Computed values

DFT (r2SCAN) run on beta-Si3N4 (space group P63/m), vacancy of N, in its lowest form at each charge (remark: its two charges lie on unlike sites or axes; not checked against measurements) finished: (0/-) charge transition level above the VBM = 2.46 eV, d(ET − EV)/dp, 0/-1 level = -4 meV/GPa, ∂(E_CBM − ε(0/-1))/∂P = 19 meV/GPa
DD-RSH-CAM run on InAl7N8 (space group Cm), Ta on In's site, an ordered alloy (remark: spin-orbit coupling matters here, and is left out; less sure for a partly filled d or f shell) finished: (2+/+) charge transition level above the VBM = 3.88 eV, (2+/+) charge transition level below the CBM = 1.35 eV, (+/0) charge transition level above the VBM = 4.68 eV, (+/0) charge transition level below the CBM = 0.55 eV
DFT (r2SCAN) run on one N atom replacing one O atom in a-InGaZnO4 at a reduced density of 5.24 g/cm³, where the host O had one 2.00 Å bond to Zn and two bonds to In of 2.04 and 2.05 Å (remark: a learned potential made the glass; not checked against measurements, and a related check on crystals missed; one site in one model) finished: (+/-) charge transition level above the VBM = 0.75 eV
hybrid DFT (HSE06) run on tetragonal BaTiO3, P in an interstitial position (remark: the perfect host is probably unstable at 0 K; a lower state may be missing; an unsure finite-size correction; the host's gap is unsure; this method missed its lab check) finished: (5+/3+) charge transition level above the VBM = 1.98 eV, (5+/3+) charge transition level below the CBM = 1.39 eV
G₀W₀@r2SCAN + r2SCAN relaxation energies run on bromellite (BeO), B in an interstitial position (remark: a lower state may be missing; an unsure finite-size correction; the host's gap may be too narrow; not converged with the cell's size; not checked against measurements) finished: (-/3-) charge transition level above the VBM = 8.42 eV
HSE06 on r2SCAN geometries run on added Ca atom in a-SiBCN (8% H), mean over the most stable site of each cell (remark: not checked against measurements; the glass is a bond-switching model; the guest binds to a flaw of the glass in some cells; a charge between them is left out, as it didn't stay on the guest) finished: (2+/0) charge transition level above the VBM = 0.95 eV
hybrid DFT (HSE06) run on zinc-blende SiGe, Pd at the Si position, ordered alloy, ground-state structure in each charge state (remark: the same atoms are lower as another defect; the spin is unsure; not checked against measurements) finished: (0/-) charge transition level above the VBM = 0.74 eV, d(ET − EV)/dp, 0/-1 level = 3 meV/GPa, ∂(E_CBM − ε(0/-1))/∂P = -20 meV/GPa
HSE06 + a hydrogenic model with r2SCAN's band mass run on c-Si, Li in an interstitial position (remark: a lower state may be missing; this method missed its lab check) finished: (+/0) charge transition level above the VBM = 1.11 eV, (+/0) charge transition level below the CBM = 0.03 eV; vs experiment: Si (Fd-3m): defect level below the conduction band 0.029 eV (for Li, donor, interstitial, ion-implanted, annealed 410 C), defect level below the conduction band 31 meV (for Li, donor, interstitial)
hybrid DFT (HSE06) run on B-Ta2O5, Zr at the Ta position (remark: less sure for a partly filled d or f shell; the host's gap is unsure) finished: (+/-) charge transition level above the VBM = 0.96 eV, (+/-) charge transition level below the CBM = 3.80 eV
hybrid DFT (HSE06) run on C-type Y2O3, S at the O position (remark: an unsure finite-size correction; the host's gap may be too narrow) finished: (6+/4+) charge transition level above the VBM = 1.02 eV, (6+/4+) charge transition level below the CBM = 4.64 eV
r2SCAN with HSE06 band edges run on cubic In2O3, Cu in an interstitial position (remark: a lower state may be missing; less sure for a partly filled d or f shell; the host's gap may be too narrow) finished: (2+/+) charge transition level above the VBM = 1.43 eV, (2+/+) charge transition level below the CBM = 1.18 eV
r2SCAN+rVV10 with HSE06 band edges run on 2H-WSe2, Bi at the W position (remark: spin-orbit coupling matters here, and is left out; a lower state may be missing; a charge may not be stable; this method missed its lab check) finished: (+/0) charge transition level above the VBM = 0.06 eV, (+/0) charge transition level below the CBM = 1.44 eV